{"compound": "YHf2N3", "space_group": "P-3m1, no. 164", "system": "uniaxial strain ε = +1% along [0001]", "method": "hybrid DFT (HSE06)", "lowest zone-centre optic mode frequency (negative when imaginary) [cm-1]": 101.9}
{"compound": "YSi2", "space_group": "P6/mmm", "system": "+3.6% shear strain between [0001] and [1-100]", "method": "vdW-DF-cx", "D(E) averaged from about 0.2 eV below to about 0.2 eV above EF [states/eV per atom]": 0.574, "average electron speed at the Fermi level [10⁵ m/s]": 6.961, "total energy per atom referenced to zero strain [meV atom⁻¹]": 3.509, "shear component of the stress tensor [GPa]": 1.764}
{"compound": "SrPd2Sn2", "space_group": "C2/m, no. 12", "method": "hybrid DFT (HSE06)", "cell volume per atom [Å³ per atom]": 24.0}
{"compound": "WNbSi4", "space_group": "P4/nmm, no. 129", "method": "DFT (PBEsol)", "lowest zone-centre optic mode frequency (negative when imaginary) [cm-1]": 100.3, "basal-plane resistivity due to electron-phonon scattering at room temperature [μΩ cm]": 12.28, "phonon-limited electrical resistivity ρc at room temperature [μΩ cm]": 63.13, "electron-phonon coupling parameter": 0.192, "electronic mean free path ℓ at room temperature [nm]": 14.35}
{"compound": "SrAlLaIn", "space_group": "P4mm, no. 99", "method": "SCAN+rVV10", "D(E) averaged from about 0.2 eV below to about 0.2 eV above EF [states/eV per atom]": 0.552}
{"compound": "GaAlP2", "space_group": "R-3m, no. 166", "system": "(0001) plane strained biaxially by +1%", "method": "PET-OMAD-S (machine-learned potential)", "lowest zone-centre optic mode frequency (negative when imaginary) [cm-1]": 53.73}
{"compound": "LaGe5", "space_group": "Immm, no. 71", "method": "hybrid DFT (HSE06)", "cell volume per atom [Å³ per atom]": 21.0}
{"compound": "SrCaFe4Ge4", "space_group": "Cmmm, no. 65", "method": "HSEsol", "calculated band gap [eV]": 0.00}
{"compound": "KCuCl2", "space_group": "R-3m", "system": "+2% biaxial strain in the (0001) plane, other dimensions held", "method": "DFT (r2SCAN)", "⟨dNN⟩ [angstrom]": 2.367, "shortest Cu–neighbor distance in the first coordination shell [angstrom]": 2.096, "longest Cu bond length in the first coordination shell [angstrom]": 2.096}
{"compound": "Al3PSb2", "space_group": "Imm2", "method": "PET-OMat-S (machine-learned potential)", "enthalpy of formation [eV atom⁻¹]": -0.27}
{"compound": "KNa2VSe4", "space_group": "I-42m, no. 121", "method": "r²SCAN+D3(BJ)", "enthalpy of formation [eV atom⁻¹]": -1.11}
{"compound": "BeZn4S5", "space_group": "I-4m2, no. 119", "method": "PET-MAD-S 1.6 (machine-learned potential)", "VRH shear modulus G [GPa]": 39.24, "Young's modulus E in the Hill approximation [GPa]": 101.1, "c11 [GPa]": 140.4, "c12 [GPa]": 33.54, "c13 [GPa]": 63.26, "c33 [GPa]": 114.5}
{"compound": "InSbV2O8", "space_group": "P2, no. 3", "method": "hybrid DFT (HSE06)", "calculated Eg (direct) [eV]": 3.635}
{"compound": "Zr4NiCu3", "space_group": "P4/mmm, no. 123", "method": "r²SCAN+rVV10", "cell volume per atom [Å³ per atom]": 16.8}
{"compound": "CdMgZnS3", "space_group": "Cc, no. 9", "method": "DFT (PBEsol)", "cell volume per atom [Å³ per atom]": 22.0}
{"compound": "MgZn5S3Te3", "space_group": "P3m1, no. 156", "method": "sX-LDA", "calculated Eg (direct) [eV]": 0.803}